compound	space group	case	functional	remark	result
cubic perovskite STO	-	Co substitutional on Ti (CoTi)	HSE06	this method missed its lab check on levels	zero phonon line (electron capture at charge -1) 1.72 eV; relaxation energy (electron capture at charge -1) 0.99 eV; mean phonon energy (electron capture at charge -1) 79 meV; classical barrier to nonradiative capture (electron capture at charge -1) 0.13 eV; emission peak if radiative (electron capture at charge -1) 0.73 eV; emission width at 300 K (electron capture at charge -1) 0.69 eV
rutile GeO2	P42/mnm	Mg on Ge's site	DD-RSH-CAM	-	zero phonon line (electron capture at charge -1) 3.20 eV; relaxation energy (electron capture at charge -1) 1.52 eV; mean phonon energy (electron capture at charge -1) 61 meV; lower bound on the Huang Rhys factor (electron capture at charge -1) 24.9; classical barrier to nonradiative capture (electron capture at charge -1) 0.46 eV; emission peak if radiative (electron capture at charge -1) 1.68 eV
MgO	Fm-3m	interstitial F	r2SCAN with HSE06 band edges	a lower state may be missing	zero phonon line (electron capture at charge 0) 3.83 eV; relaxation energy (electron capture at charge 0) 2.29 eV; mean phonon energy (electron capture at charge 0) 70 meV; lower bound on the Huang Rhys factor (electron capture at charge 0) 32.8; classical barrier to nonradiative capture (electron capture at charge 0) 0.26 eV; emission width at 300 K (electron capture at charge 0) 1.01 eV
fluorite cerium dioxide	-	C interstitial (C_{i})	HSE06	a lower state may be missing; this method missed its lab check on levels	zero phonon line (hole capture at charge +3) 2.63 eV; relaxation energy (hole capture at charge +3) 0.93 eV; mean phonon energy (hole capture at charge +3) 74 meV; lower bound on the Huang Rhys factor (hole capture at charge +3) 12.6; classical barrier to nonradiative capture (hole capture at charge +3) 0.78 eV; emission peak if radiative (hole capture at charge +3) 1.70 eV
cubic boron nitride	-	Ru substitutional on B (RuB)	HSE06	-	zero phonon line (hole capture at charge 0) 3.29 eV; relaxation energy (hole capture at charge 0) 0.60 eV; mean phonon energy (hole capture at charge 0) 116 meV; lower bound on the Huang Rhys factor (hole capture at charge 0) 5.2; classical barrier to nonradiative capture (hole capture at charge 0) 3.02 eV; emission peak if radiative (hole capture at charge 0) 2.69 eV
monoclinic zirconium dioxide	-	Rh substitutional on Zr (RhZr)	DD-RSH-CAM	-	zero phonon line (electron capture at charge 0) 4.05 eV; relaxation energy (electron capture at charge 0) 0.87 eV; mean phonon energy (electron capture at charge 0) 78 meV; lower bound on the Huang Rhys factor (electron capture at charge 0) 11.1; classical barrier to nonradiative capture (electron capture at charge 0) 2.93 eV; emission peak if radiative (electron capture at charge 0) 3.19 eV
3C-silicon carbide	-	Ti interstitial (Ti_{i})	DD-RSH-CAM	a lower state may be missing; this method missed its lab check on levels	zero phonon line (hole capture at charge +2) 1.34 eV; relaxation energy (hole capture at charge +2) 0.25 eV; mean phonon energy (hole capture at charge +2) 94 meV; lower bound on the Huang Rhys factor (hole capture at charge +2) 2.6; classical barrier to nonradiative capture (hole capture at charge +2) 1.21 eV; emission peak if radiative (hole capture at charge +2) 1.09 eV
zinc-blende GeSi	F-43m	Ta on Ge's site	HSE06	-	zero phonon line (electron capture at charge 0) 0.55 eV